Ta2O5 (Pmmn), (100) surface, 9.6 Å film
functional: DFT-PBE
electron affinity (EA): 3.69 eV
expt.: Ta2O5 (phase not stated): electron affinity = 3.3 eV

orthorhombic GeSi$_3$O$_8$ (Cmmm)
functional: revTPSS
calculated widest gap in the density of states around E$_F$: 3.766 eV
calculated HOMO-LUMO gap: 3.766 eV

monoclinic ZnMg$_2$O$_3$(010) (C2/m), 9.1 Å film
functional: PBE+D3(BJ)
electron affinity (EA): 3.86 eV

hexagonal ZnHgSe$_2$(10$\bar{1}$0) (P6$_3$mc), 10.8 Å film
functional: DFT-PBEsol
ionisation energy: 5.32 eV

C15 Al$_2$Sc (Fd$\bar{3}$m), Vac$_\text{Al}^{0}$, 24-atom cell
functional: DFT-r2SCAN
remark: doubtful
average DOS within approximately ±0.4 eV of the Fermi level: 0.645 states/eV per atom

tetragonal AlCo$_2$Ta(110) (P4/mmm), 7.9 Å film
functional: DFT-PBEsol
average DOS within approximately ±0.2 eV of the Fermi level: 1.025 states/eV per atom

cubic Ga$_4$AsP$_3$ (P$\bar{4}$3m)
functional: DFT-PBEsol
unit-cell edge length a: 5.493 Å

VSn2S3Se3 (Cm)
functional: PBE+D3(BJ)
net magnetic moment μ: 0.07 Bohr magnetons per atom

tetragonal Ba$_6$SiGeO$_{10}$ (I$\bar{4}$2m)
functional: DFT-PBEsol
Γ-point frequency of the computational cell's topmost phonon branch: 866.4 1/cm

orthorhombic MoWSe$_3$Te (Pmn2$_1$), 2D slab, 2 layers
functional: rev-vdW-DF2
remark: doubtful
electron effective mass: 0.55 m_e

orthorhombic calcium zirconium sulfide (Pnma)
functional: DFT-PBEsol
average volume per atom: 20.9 Å³/atom

tetragonal Hg$_2$Sr$_3$ (P4/mbm)
functional: DFT-PBE
formation energy per atom: -0.45 eV per atom

trigonal HgCdSTe(11$\bar{2}$0) (P3m1), 6.7 Å film
functional: PET-MAD-S 1.6+D3(BJ) (machine-learned potential)
surface energy γ: 0.30 J/m²

hcp Cu (P63/mmc), (0001) surface, 6.4 Å film
functional: PBE+D3(BJ)
work function φ: 4.82 eV
expt.: Cu (Fm-3m): work function = 4.7 eV (approximate value, photoelectric)

hexagonal Hg$_2$Mg$_3$Li$_3$ (P$\bar{6}$m2), Li$_\text{Mg}^{0}$, 24-atom cell, from the pure elements
functional: DFT-PBEsol
E$_f$: -0.12 eV

Ta3WN4 (Imm2), (100) surface, 4.4 Å film
functional: DFT-PBEsol
work function φ: 4.25 eV